## C40 NbGe₂ (0001) grown on orthorhombic Ag₂SO₄ (001)
r2SCAN+rVV10 results
minimum interfacial distance: 2.17 Å
interface dipole potential step ΔV: -0.721 eV

## P-3m1 Ge2Sb2Te5(0001) on Fd-3m Si(111)
r2SCAN+rVV10 results
minimum interfacial distance: 2.65 Å

## tetragonal PdHg (111) grown on kesterite Cu₂ZnGeTe₄ (001)
r2SCAN+rVV10 results
minimum interfacial distance: 2.43 Å
interface dipole potential step ΔV: -0.606 eV

## Pnma ZrGe(001) on P63/mmc MoTe2(0001)
r2SCAN+rVV10 results
minimum interfacial distance: 3.02 Å
interface dipole potential step ΔV: -0.299 eV

## Fm-3m Pt(100) on Ia-3d Y3Al5O12(100)
r2SCAN+rVV10 results
minimum interfacial distance: 2.04 Å
interface dipole potential step ΔV: 1.46 eV

## P4/mmm MnPt(001) on F-43m InP(100), fit 2
r2SCAN+rVV10 results
minimum interfacial distance: 2.36 Å

## fcc Al (110) grown on rhombohedral NaInSe₂ (101̄4)
r2SCAN+rVV10 results
minimum interfacial distance: 2.48 Å
interface dipole potential step ΔV: 0.0641 eV

## Fm-3m Pt(110) on R-3m NaErS2(0001), fit 3
r2SCAN+rVV10 results
minimum interfacial distance: 2.51 Å
interface dipole potential step ΔV: 3.69 eV

## trigonal Sb₂Te (0001) grown on paraelectric BaAl₂O₄ (0001)
r2SCAN+rVV10 results
minimum interfacial distance: 2.82 Å
interface dipole potential step ΔV: -0.0122 eV

## cubic TmAu (110) grown on cubic ScPdSb (110)
r2SCAN+rVV10 results
minimum interfacial distance: 2.79 Å
interface dipole potential step ΔV: -0.544 eV

## P-62m TaN(10-11) on P-43m Cu3TaS4(110)
r2SCAN+rVV10 results
minimum interfacial distance: 2.03 Å
interface dipole potential step ΔV: 0.0200 eV

## hexagonal ZrB₂ (101̄1) grown on cubic ZnSe (110)
r2SCAN+rVV10 results
minimum interfacial distance: 2.04 Å
interface dipole potential step ΔV: -0.0769 eV

## trigonal MgCl₂ (0001) grown on 4H SiC (0001)A
r2SCAN+rVV10 results
minimum interfacial distance: 3.18 Å

## fcc Au (100) grown on tetragonal LaOCl (001)
r2SCAN+rVV10 results
minimum interfacial distance: 2.84 Å
interface dipole potential step ΔV: 0.615 eV

## cubic CoSi (110) grown on tetragonal ZnSiAs₂ (110)
r2SCAN+rVV10 results
minimum interfacial distance: 2.21 Å
interface dipole potential step ΔV: 0.578 eV

## hexagonal HfB₂ (0001) grown on cubic Cs₂GeF₆ (111)
r2SCAN+rVV10 results
minimum interfacial distance: 1.98 Å
interface dipole potential step ΔV: 3.15 eV

## monoclinic Co₂Al₉ (001) grown on rhombohedral CuFeO₂ (011̄2)
r2SCAN+rVV10 results
minimum interfacial distance: 1.80 Å
interface dipole potential step ΔV: -0.596 eV

## δ-NbN (100) grown on cubic CsBr (100)
r2SCAN+rVV10 results
minimum interfacial distance: 2.83 Å
interface dipole potential step ΔV: -0.0325 eV

## cubic ZrIr₃ (110) grown on tetragonal AgIn₅Se₈ (001)
r2SCAN+rVV10 results
minimum interfacial distance: 2.46 Å
interface dipole potential step ΔV: -0.668 eV

## hexagonal Cd (0001) grown on orthorhombic Ca₂Ga₂O₅ (010)
r2SCAN+rVV10 results
minimum interfacial distance: 2.29 Å
interface dipole potential step ΔV: -0.0620 eV

## hexagonal Ta₄AlC₃ (0001) grown on tetragonal Sm₂O₂Te (102)
r2SCAN+rVV10 results
minimum interfacial distance: 2.11 Å
interface dipole potential step ΔV: 2.62 eV

## fcc Al (100) grown on half-Heusler TmNiSb (100)
r2SCAN+rVV10 results
minimum interfacial distance: 2.40 Å
interface dipole potential step ΔV: 0.673 eV

## Fm-3m Au(100) on Imma BaPbO3(121)
r2SCAN+rVV10 results
minimum interfacial distance: 2.11 Å
interface dipole potential step ΔV: -0.420 eV

## fcc Ag (110) grown on monoclinic As₂Se₃ (010)
r2SCAN+rVV10 results
minimum interfacial distance: 2.61 Å
interface dipole potential step ΔV: -0.320 eV